Simulation summary

Task: estimate the LAK on r2SCAN geometries result for an O atom (neighbours Ga at 1.87 Å (which has 4 O), In at 2.15 Å (4 O), In at 2.15 Å (5 O); 2.56 Å from the defect) at an O vacancy holding two H (charge 0; as two H on metals; the missing O was bonded to 2 In, 1 Ga and 1 Zn; nearest metals Ga at 1.8 Å, In at 2.2 Å, In at 2.3 Å, Zn at 2.3 Å and In at 3.6 Å) in amorphous InGaZnO₄ quenched at 270 K/ps (remark: such values missed their lab check; a learned potential made the glass).
Answer: electric quadrupole coupling constant C_Q of the O-17 nucleus 6.33 MHz and quadrupole asymmetry parameter η 0.19